Simulation summary

| Crystal | Symmetry | Case | Method | Result |
|---|---|---|---|---|
| CuLiO | I4/mmm | point defect Zn<sub>Li</sub>, 1 in 12 | DFT (PBE) | energy of substitution 2.9 eV |
| ordered Sn<sub>0.5</sub>Si<sub>0.5</sub>O<sub>2</sub> | Cmmm | neutral point defect V<sub>O</sub> (3-fold site), 24-atom cell | DFT (PBE) | maximum displacement of a host atom from its unrelaxed position 0.236 Å |
| ordered Zr<sub>0.5</sub>Ti<sub>0.5</sub>N | P-6m2 | (11-20) surface, 7.6 Å film | r2SCAN meta-GGA | surface energy σ 2.6 J/m^2 |
| F<sub>4</sub>InNa | R-3m | - | DFT-LDA | calculated largest gap near E<sub>F</sub> 3.877 eV; calculated energy gap between occupied and unoccupied states 3.877 eV |